Simulation summary

We ran PET-OMAD-S (machine-learned potential) on YPd2Al in P63/mmc (-1% biaxial strain in the (0001) plane) and found that its E_strain is 2.392 meV atom⁻¹ and its mean in-plane stress σ∥ (positive = tensile) is -2.124 GPa.